DFT results

crystal & symmetry & case & functional & remark & substitution energy [eV] \\
\hline
FeZn2Al6 & P31m & Li substituting for Zn, 1 in 12 & SevenNet-l3i5 (machine-learned potential) & - & 0.15 \\
In3Ga4P3As4 & R3m & Cd substitutional on In (next to 4 As), 1/9 substitution & r2SCAN+D3(BJ)-ATM & - & 0.79 \\
HfZrMoN3 & P-6m2 & Ti substitutional on Zr (site 1 of 2), 1/8 substitution & HSE06 & doubtful: it includes the strain energy of another functional's geometry & 0.08 \\
MnFe & P-6m2 & Cr substitutional on Fe, 1/18 substitution & r2SCAN & - & 0.03 \\
Sc5As2Se2 & Cmce & Lu substitutional on Sc (next to 4 As and 2 Se), 1/20 substitution & OFR2 & doubtful: it includes the strain energy of another functional's geometry & 0.39 \\
PtN2 & Pa-3 & Bi substituting for Pt, 1 in 8 & WC & doubtful: it includes the strain energy of another functional's geometry & 3.90 \\
ScCd3InO6 & R3m & Zn substitutional on Cd (site 2 of 3), 1/12 substitution & HSE06 & - & -0.98 \\
2H-niobium(IV) sulfide & - & Se substitutional on Nb, 1/8 substitution & rVV10 & - & 4.52 \\
zinc-blende CdSe & F-43m & Sn substituting for Cd, 1 in 16 & PBEsol & - & 1.11 \\
Zn3Al & P4/mmm & Ag substitutional on Zn (next to 4 Al and 8 Zn), 1/24 substitution & LDA & doubtful: it includes the strain energy of another functional's geometry & -0.26 \\
As2SSe2 & P-1 & Pb substitutional on As (next to 3 Se), 1/12 substitution & rVV10 & - & -0.24 \\
B2 nickel monoaluminide & - & Mg substitutional on Ni, 1/16 substitution & BEEF-vdW & - & 2.05 \\
TaMoS3Te & Pm & Cl substituting for S (site 1 of 6), 1 in 12 & vdW-DF3-opt2 & - & 0.61 \\
MgPd2Ag & P4/mmm & Au substitutional on Pd, 1/16 substitution & BEEF-vdW & - & 0.03 \\
TaNbCN & P3m1 & O substituting for N (site 3 of 3), 1 in 12 & SevenNet-l3i5 (machine-learned potential) & - & -0.87 \\
Cd4HgS4Se & P1 & Sb substituting for S (site 4 of 4), 1 in 16 & HSE06 & doubtful: it includes the strain energy of another functional's geometry & 2.36 \\
Ta4CuTe4Se4 & I-4m2 & Ru substitutional on Ta, 1/8 substitution & r2SCAN & - & 0.49 \\
2H-ScCuO2 & P63/mmc & Gd substituting for Sc, 1 in 8 & r2SCAN & - & 0.86 \\
Rb2Cu2ZrS4 & P-1 & Ra substitutional on Rb, 1/6 substitution & PET-MAD-S 1.6 (machine-learned potential) & - & -0.71 \\
Zr5Pb3 & P6_3/mcm & Sc substitutional on Zr (8-fold site), 1/20 substitution & r2SCAN & - & -0.19 \\
CoSb2-type iridium dinitride & - & C substitutional on N (site 2 of 2), 1/24 substitution & r2SCAN & - & 0.88 \\
RaSrHfSnO6 & F-43m & Cs substituting for Ra, 1 in 4 & vdW-DF2 & - & 4.58 \\
CoNb3S6 & P6_322 & Zr substitutional on Nb (site 1 of 2), 1/12 substitution & HSE06 & doubtful: it includes the strain energy of another functional's geometry & -0.60 \\
Ba2Pd3Ga4Sn & C222 & Zn substituting for Ga (site 1 of 3), 1 in 12 & r2SCAN+SOC & doubtful: it includes the strain energy of another functional's geometry & 0.28 \\